First-principles data

| formula | symmetry | functional | result | measured |
|---|---|---|---|---|
| Gd$_{2}$Ti$_{5}$Te$_{12}$ | P$\bar{3}$ | r²SCAN+rVV10 | net magnetization 0.00 Bohr magnetons per atom | - |
| BaCa$_{2}$F$_{6}$ | Immm | r2SCAN | net magnetization 0.00 Bohr magnetons per atom | - |
| Zr$_{3}$Rh$_{2}$IrSn$_{3}$ | P$\bar{6}$2c | r2SCAN | formation enthalpy -0.82 eV/atom | - |
| Na2SrSbH | P4/mmm | HSE06 | computed bandgap 0.84 eV | - |
| Cr$_{2}$BF$_{9}$ | P4$_{1}$32 | r²SCAN+U+rVV10 | volumetric mass density 3.19 g/cm3; E$_{hull}$ (compound itself excluded from the hull) 92 meV atom⁻¹ | - |
| MnTiI$_{5}$ | P2/c | r²SCAN+U+rVV10 | volume 36.4 A^3/atom | - |
| NdAl3C3 | P-6m2 | r²SCAN+rVV10 | volume 12.9 A^3/atom | - |
| CuAuI$_{4}$ | P4$_{2}$/m | r²SCAN with spin-orbit coupling | VBM spin splitting (r2SCAN) 0.000 meV; r2SCAN Rashba coefficient α$_{R}$ at the valence band maximum 0.00 eV Å; r²SCAN spin-splitting energy ΔE at the CBM 0.000 meV; α$_{R}$ (CBM, r2SCAN) 0.00 eV Å; ΔE$_{valley}$ (VBM, r2SCAN) 0.000 meV | - |
| AlPO4 | I-4 | r²SCAN0 | computed bandgap 8.77 eV | AlPO4 (phase not stated): optical gap 8.1 eV |
| VCr$_{2}$P | I$\bar{4}$ | PBE | compression modulus 224 GPa | - |
| Na2MnF4 | P-3 | r2SCAN | formation enthalpy -2.90 eV/atom | - |
| CoBe2Al | Fm-3m | r2SCAN | volume 9.7 A^3/atom | - |
| BaSbO$_{2}$Cl | Cmcm | optB86b-vdW | formation enthalpy -2.29 eV/atom | - |
| rhombohedral LaOF | - | vdW-DF3-opt2 | volumetric mass density 6.10 g/cm3; E$_{hull}$ (compound itself excluded from the hull) -53 meV atom⁻¹ | LaOF (CaF2 type, Fm-3m): density 6 g/cm³ (X-ray density from lattice constants, X-ray diffraction) |
| SrAu$_{2}$Be$_{2}$ | I4/mmm | r2SCAN | volume 19.1 A^3/atom | - |
| Ra$_{3}$BaCo$_{4}$O$_{12}$ | Cm | r²SCAN+U | volumetric mass density 7.76 g/cm3; E$_{hull}$ (compound itself excluded from the hull) 121 meV atom⁻¹ | - |